Simulation summary

aluminum arsenide, Kᵢ diffusion, +1 charge state by r2SCAN -> barrier to long-range migration in three dimensions 1.23 eV
HfZrO4 (Pc), Be migration by the interstitial mechanism, ordered ferroelectric, charge +2 by HSE06 -> [1 0 0] migration barrier 0.91 eV
gallium phosphide, Siᵢ diffusion, +2 charge state by RPA+ on HSE06's orbitals -> E_mig for diffusion in three dimensions 0.88 eV
magnesium oxide, Feᵢ diffusion, +2 charge state, unpaired electrons: 4 by r2SCAN -> barrier to long-range migration in three dimensions 0.26 eV
silicon carbide, Sbᵢ diffusion, 3C, +3 charge state by HSE06 (remark: r2SCAN's barrier changed by -0.59 eV from the smaller supercell to the larger, so it may not be converged in the cell's size; In r2SCAN a form with the displaced host atom further from the guest, or the host further rearranged, lies up to 0.5 eV below the lowest compact form; this method missed its lab check) -> E_mig for diffusion in three dimensions 3.59 eV
BN (F-43m), Ag migration by the interstitial mechanism, zinc-blende, charge 0, unpaired electrons: 1 by r2SCAN -> barrier to long-range migration in three dimensions 2.86 eV
GaN, F migration by the vacancy mechanism, wurtzite, on N's site, paired with a vacancy of N, charge +3 by HSE06 (remark: The guest and the vacancy have formal charges of one sign, so they may repel, and be kept together only by the definition; this method missed its lab check) -> energy barrier for diffusion within the (0 0 1) plane 3.42 eV
zinc oxide, Arᵢ diffusion, neutral by r2SCAN -> migration energy barrier Em parallel to the (0 0 1) plane 0.69 eV, three-dimensional diffusion barrier (upper limit) 0.89 eV
hafnia, Hᵢ diffusion, monoclinic, +1 charge state by RPA+ on HSE06's orbitals (remark: this method missed its lab check) -> energy barrier for diffusion within the (1 0 0) plane 0.57 eV
aluminum oxide, Feᵢ diffusion, corundum, +2 charge state by RPA+ on r2SCAN's orbitals (remark: At the highest saddle the closed shell isn't the lowest electronic state; If the spin changes on the way, to 4 unpaired electrons, the barrier in r2SCAN could be as low as 3.06 eV; If the spin changes on the way, to 4 unpaired electrons, the barrier in HSE06 could be as low as 2.54 eV; If the spin changes on the way, to 2 unpaired electrons, the barrier in r2SCAN in the smaller cell could be as low as 3.61 eV; this method missed its lab check) -> [0 0 1] migration barrier 4.47 eV
Sc2O3 (Ia-3), Ar migration by the interstitial mechanism, bixbyite, charge 0 by HSE06 -> barrier to long-range migration in three dimensions 2.58 eV
KBr, K migration by the vacancy mechanism, rock-salt, charge -1 by CCSD(T) embedded in RPA+ -> Em (shortest jump, 4.67 Å) 0.68 eV
titanium dioxide, Nᵢ diffusion, rutile, +3 charge state by RPA+ on HSE06's orbitals (remark: this method missed its lab check) -> E_mig for diffusion in three dimensions 1.00 eV
germanium, interstitial vanadium diffusion, +2 charge state, unpaired electrons: 3 by RPA+ on r2SCAN's orbitals (remark: r2SCAN's gap at that k-point is only 0.47 eV in one structure, and the RPA is unsure at small gaps) -> E_mig for diffusion in three dimensions 1.03 eV
nickel monosilicide (Pnma, no. 62), nickel-vacancy-assisted migration of nickel-site copper, orthorhombic by r2SCAN -> [0 1 0] migration barrier 2.41 eV, maximum saddle-point energy of jumps in which the solute moves 2.41 eV, three-dimensional diffusion barrier (upper limit) 2.60 eV
indium phosphide, Hᵢ diffusion, +1 charge state by CCSD(T) embedded in RPA+ -> E_mig for diffusion in three dimensions 1.01 eV
ZnTe, Fe migration by the interstitial mechanism, zinc-blende, charge 0, unpaired electrons: 2 by r2SCAN (remark: The search reached its limit of time before it had tried every likely hop, so a lower path is likelier than usual; By HSE06's final energies the form with 4 unpaired electrons is 0.06 eV lower, but its own barrier failed a test; this method missed its lab check) -> E_mig for diffusion in three dimensions 0.47 eV
ordered GeSe₀.₂₅S₀.₇₅ (P1̄, no. 2), germanium vacancy hopping, ion charge: 2, path: the easiest by HSE06 on a learned potential's paths -> diffusion energy barrier 0.73 eV
germania, germanium-vacancy-assisted migration of germanium-site lanthanum, rutile, -5 charge state by r2SCAN (remark: this method missed its lab check) -> [0 0 1] migration barrier 2.68 eV
gallium(III) oxide (C2/m, no. 12), Nᵢ diffusion, β-phase, +1 charge state, unpaired electrons: 2 by HSE06 (remark: If the spin changes on the way, to 0 unpaired electrons, the barrier in r2SCAN could be as low as 1.16 eV, or lower if opposite spins part; If the spin changes on the way, to 0 unpaired electrons, the barrier in HSE06 could be as low as 1.17 eV, or lower if opposite spins part; In r2SCAN, in the smaller cell, this record's own spin lies at only 1.11 eV at the highest saddle of the path with 0 unpaired electrons) -> [0 1 0] migration barrier 2.11 eV
ZrO2, La migration by the interstitial mechanism, monoclinic, charge +3 by RPA+ on HSE06's orbitals (remark: this method missed its lab check) -> [1 1̄ 0] migration barrier 2.16 eV
gallium arsenide, Geᵢ diffusion, +2 charge state by r2SCAN -> barrier to long-range migration in three dimensions 1.35 eV
SrIrO4 (C2/c), Sr migration by the vacancy mechanism, charge: 2, path: the easiest by r2SCAN on a learned potential's paths -> diffusion energy barrier 0.71 eV
tungsten disulfide (P6₃/mmc, no. 194), Auᵢ diffusion, bulk 2H, +1 charge state by HSE06 (remark: r2SCAN's barrier changed by -0.10 eV from the smaller supercell to the larger, so it may not be converged in the cell's size) -> migration energy barrier Em parallel to the (0 0 1) plane 0.28 eV
CaF2 (Fm-3m), Zn migration by the interstitial mechanism, fluorite-type, charge 0 by r2SCAN -> barrier to long-range migration in three dimensions 1.07 eV
MoS2, Si migration by the interstitial mechanism, bulk 2H, charge 0 by r2SCAN (remark: this method missed its lab check) -> energy barrier for diffusion within the (0 0 1) plane 0.81 eV
SnO2 (P42/mnm), Zr migration by the vacancy mechanism, rutile, on Sn's site, paired with a vacancy of Sn, charge -4 by HSE06 -> barrier to long-range migration in three dimensions 3.45 eV, maximum saddle-point energy of jumps in which the solute moves 3.45 eV
ZnSe, Ga migration by the interstitial mechanism, zinc-blende, charge +3 by RPA+ on HSE06's orbitals (remark: this method missed its lab check) -> E_mig for diffusion in three dimensions 2.00 eV
tantalum nitride (P6̄m2, no. 187), tantalum-vacancy-assisted migration of tantalum-site copper, WC-type by r2SCAN (remark: 1 of the search's elastic bands or relaxations gave no result, which could hide a lower path) -> migration energy barrier Em parallel to the (0 0 1) plane 2.82 eV, maximum saddle-point energy of jumps in which the solute moves 1.03 eV, three-dimensional diffusion barrier (upper limit) 4.47 eV
chalcopyrite silver indium selenide (I4̄2d, no. 122), Agᵢ diffusion, ion charge: 1, path: the easiest by r2SCAN+rVV10 on a learned potential's paths -> diffusion energy barrier 0.05 eV
La2O3 (P-3m1), Ga migration by the interstitial mechanism, hexagonal, charge +1 by r2SCAN -> migration energy barrier Em parallel to the (0 0 1) plane 1.67 eV, three-dimensional diffusion barrier (upper limit) 1.80 eV
cadmium telluride, Siᵢ diffusion, neutral by HSE06 -> barrier to long-range migration in three dimensions 0.46 eV